First-principles data

KCo₂F₆ in No. 216 by HSE06 → calculated smallest valence-to-conduction band separation at the same k-point 2.24 eV, ρ 3.60 g cm⁻³, E_hull (compound itself excluded from the hull) 39 meV/atom